First-principles data

## amorphous InGaZnO4, O atom (bonded to 1 In, 1 Ga and 1 Zn; 2.98 Å from the defect) at an O vacancy (charge 0; the missing O was bonded to 2 In and 1 Zn; nearest metals Zn at 1.7 Å, In at 1.8 Å, In at 2.2 Å, Zn at 2.7 Å and Zn at 3.1 Å)
DFT (r2SCAN) results
remark: not checked against measurements; a learned potential made the glass; with the core hole its sign may differ
initial-state O 1s binding-energy shift (relative to its element's mean in the defect-free film): -0.20 eV
initial-state O 1s binding-energy shift (relative to the same atom without the defect): -0.03 eV